Computed values

r²SCAN predicts that As on N's site next to a vacancy of N in wurtzite GaN (P63mc) (charge -1) (remark: such values missed their lab check, which had only other elements) has an initial-state Ga 2p binding-energy shift from the perfect crystal (one atom 1.4 Å from the defect's centre) of -0.35 eV, an initial-state Ga 2p binding-energy shift from the perfect crystal (mean over 2 atoms 2.3 Å from the defect's centre) of -0.41 eV, an initial-state Ga 2p binding-energy shift from the perfect crystal (one atom 2.5 Å from the defect's centre) of -0.30 eV, an initial-state Ga 2p binding-energy shift from the perfect crystal (one atom 3.2 Å from the defect's centre) of -0.34 eV and an initial-state Ga 2p binding-energy shift from the perfect crystal (mean over 2 atoms 3.4 Å from the defect's centre) of -0.17 eV.